Computed values

As4Ba2Sr in Fdd2, no. 43 was studied in r²SCAN+rVV10, where its computed least direct gap equals 0.79 eV.
Within HSE06 hybrid DFT, Ga6Li10O38TeZn21 in P3, no. 143 is found to have a computed least direct gap of 2.81 eV and a computed band gap with spin-orbit coupling of 2.81 eV.
The (001) surface of Bi5Mo2O11Cl5 in P-1 was studied in band alignment in G0W0 (on r²SCAN's bands) (remark: from the mean of two faces 0.3 eV apart), where its ionisation energy by G0W0 equals 9.53 eV and its electron affinity by G0W0 at the most stable face equals 6.04 eV.
A Te dopant on an I site in AgI3Li2 in Cmc2_1, no. 36 was studied in the study of a defect (r²SCAN+rVV10, against HSE06's band edges), where its defect's formation energy in mid-gap, under the growth that favours it equals 1.01 eV.
Within HSE06+D3, BrCuHgSe in Pmma, no. 51 is found to have a computed band gap of 2.0 eV.
Within DFT (PBEsol), Hf5LaN24Sc18 in I4/mmm, no. 139 is found to have a surface energy of the lowest termination of the easiest face of 0.84 J/m² and a work function of the lowest termination of the easiest face of 1.51 eV.
Within r2SCAN meta-GGA, Co3Sc2Si3Zr in Pnma, no. 62 is found to have a mean energy of a set of vacancies of 2.51 eV.
Ni7O8 in Fm-3m was studied in r²SCAN+U, where its net magnetic moment equals 0.0 μB per atom.
Within r2SCAN meta-GGA, AuGeP in R3m, no. 160 is found to have a volume of 22 Å³ per atom.
Within r²SCAN+rVV10, GeN4P2 in Pna2_1, no. 33 is found to have a volume of 12 Å³ per atom.
Within r²SCAN+rVV10, Cl6In8S5Se in Cm, no. 8 is found to have a volume of 27 Å³ per atom.
Co5Ge in C2/m, no. 12 was studied in r2SCAN meta-GGA, where its volume equals 11 Å³ per atom.
Within r²SCAN+rVV10, PuB2O6 in C2/c (remark: the magnetic order is undecided) is found to have a net magnetic moment of 0.2 μB per atom.
LiSn3 in R-3m, no. 166 was studied in r2SCAN meta-GGA, where its density equals 5.04 g/cm³, its energy above competing phases equals 50 meV/atom and its states at Fermi level equals 0.05 per eV per atom.
BaBeSiO2F4 in P21/m was studied in r2SCAN meta-GGA, where its volume equals 14 Å³ per atom.
Within r2SCAN meta-GGA, the Gd2O7Pd2 (012) surface in P2_1, no. 4 (remark: may be polar) is found to have a surface energy of 1.4 J/m².
P2SiSr in P2_12_12_1, no. 19 was studied in r²SCANh, where its volume equals 23 Å³ per atom.
Within r2SCAN meta-GGA, a neutral Cu vacancy in Cu2CdSnSe3S in Cm (Cu-rich) is found to have a formation energy of 0.3 eV.
GaO6SnTa in Pbcn, no. 60 was studied in HSE06 hybrid DFT, where its formation energy equals -2.2 eV per atom.
F4La3LiO8Ta2 in C2/c, no. 15 was studied in r2SCAN meta-GGA, where its shear modulus equals 45 GPa and its Young's modulus equals 120 GPa.
FNaO6Sr6 in R-3, no. 148 was studied in DFT (PBEsol), where its shear modulus equals 48 GPa and its Young's modulus equals 119 GPa.
S2SiTa4 in I4/mcm, no. 140 was studied in r2SCAN meta-GGA, where its formation energy equals -0.4 eV per atom.
BaCGe in Cmcm, no. 63 was studied in r2SCAN meta-GGA, where its bulk modulus equals 52 GPa.
Within r2SCAN meta-GGA, Cu3O12Ti4Y in Im-3, no. 204 is found to have a bulk modulus of 230 GPa.